Calculated properties

orthorhombic Y-Sn compound Y2Sn5 (Pmmn, #59)
functional: DFT-r2SCAN
formation enthalpy: -0.5 eV atom⁻¹

tetragonal BiCCaY2 (P4/mmm, #123)
functional: DFT-r2SCAN
formation enthalpy: -0.7 eV atom⁻¹

tetragonal LiMgRhF6 (lithium magnesium rhodium fluoride) (P42nm, #102)
functional: DFT-r2SCAN
formation enthalpy: -2.8 eV atom⁻¹

YTeBr (Pmmn)
functional: r2SCAN+rVV10
formation enthalpy: -1.9 eV atom⁻¹

monoclinic AsS4SrTl (P21/m, #11)
functional: r2SCAN+rVV10
formation enthalpy: -0.9 eV atom⁻¹

tetragonal Ca-La-Mg compound CaLa4Mg (P4/mmm, #123)
functional: DFT-r2SCAN
formation enthalpy: 0.0 eV atom⁻¹

monoclinic K3CeCu2Cl9 (potassium cerium copper chloride) (C2/m, #12)
functional: r2SCAN+rVV10
formation enthalpy: -1.9 eV atom⁻¹

trigonal MgZrCl6 (magnesium zirconium chloride) (P-31c, #163)
functional: r2SCAN+rVV10
formation enthalpy: -2.2 eV atom⁻¹

rhombohedral K2PuNb3O12 (potassium plutonium niobium oxide) (R-3m, #166)
functional: r2SCAN+U
formation enthalpy: -2.7 eV atom⁻¹

triclinic Br2PtS6 (P-1, #2)
functional: r2SCAN+rVV10
formation enthalpy: -0.1 eV atom⁻¹

orthorhombic Ca3LaNP2 (Immm, #71)
functional: DFT-r2SCAN
formation enthalpy: -1.4 eV atom⁻¹

rhombohedral Li3CaVN3 (lithium calcium vanadium nitride) (R-3, #148)
functional: DFT-r2SCAN
formation enthalpy: -1.0 eV atom⁻¹

monoclinic Mn-Ga compound Mn13Ga9 (C2/m, #12)
functional: DFT-r2SCAN
formation enthalpy: -0.2 eV atom⁻¹

Cu3Ag2Au4 (C2/m)
functional: DFT-r2SCAN
formation enthalpy: 0.0 eV atom⁻¹

C3H4N6O2 (P21/c)
functional: r2SCAN+rVV10
formation enthalpy: 0.1 eV atom⁻¹

orthorhombic La2Zn3Si (lanthanum zinc silicide) (Fmmm, #69)
functional: DFT-r2SCAN
formation enthalpy: -0.5 eV atom⁻¹

Cu2SnP2 (P-3m1)
functional: DFT-r2SCAN
formation enthalpy: 0.0 eV atom⁻¹

monoclinic Ac2AlVO6 (actinium aluminum vanadium oxide) (C2/m, #12)
functional: r2SCAN+U
formation enthalpy: -3.5 eV atom⁻¹

orthorhombic RaSrMgP2 (radium strontium magnesium phosphide) (Cmc21, #36)
functional: r2SCAN+rVV10
formation enthalpy: -1.2 eV atom⁻¹

Li2NbBr6 (R-3)
functional: r2SCAN+rVV10
formation enthalpy: -1.3 eV atom⁻¹

tetragonal Ru2MoSi (ruthenium molybdenum silicide) (P4/mmm, #123)
functional: DFT-r2SCAN
formation enthalpy: -0.4 eV atom⁻¹

orthorhombic Sc-Cu-Au compound ScCuAu2 (Pmmn, #59)
functional: DFT-r2SCAN
formation enthalpy: -0.6 eV atom⁻¹

tetragonal La-Ag-Ga compound La2AgGa (P4/mmm, #123)
functional: DFT-r2SCAN
formation enthalpy: -0.4 eV atom⁻¹

tetragonal Pd-Pt-Au compound Pd3Pt2Au (P4/mmm, #123)
functional: DFT-r2SCAN
formation enthalpy: 0.0 eV atom⁻¹

V6AlAs (Pm-3)
functional: DFT-r2SCAN
formation enthalpy: -0.4 eV atom⁻¹

tetragonal RbF2 (rubidium fluoride) (I4/mmm, #139)
functional: DFT-r2SCAN
formation enthalpy: -2.0 eV atom⁻¹

orthorhombic Ta-Zn compound TaZn5 (Cmmm, #65)
functional: DFT-r2SCAN
formation enthalpy: 0.0 eV atom⁻¹

monoclinic manganese(III) chloride (MnCl3) (C2/c, #15)
functional: r2SCAN+U+rVV10
formation enthalpy: -1.3 eV atom⁻¹

triclinic Li2CaCeBr8 (lithium calcium cerium bromide) (P-1, #2)
functional: r2SCAN+rVV10
formation enthalpy: -1.8 eV atom⁻¹

orthorhombic SrZnSnSe4 (strontium zinc tin selenide) (Ama2, #40)
functional: r2SCAN+rVV10
formation enthalpy: -1.1 eV atom⁻¹

orthorhombic Ti-In-Ga compound Ti3In2Ga (Cmmm, #65)
functional: DFT-r2SCAN
formation enthalpy: -0.3 eV atom⁻¹

triclinic C12H12AgN3O3S (P-1, #2)
functional: r2SCAN+rVV10
formation enthalpy: -0.1 eV atom⁻¹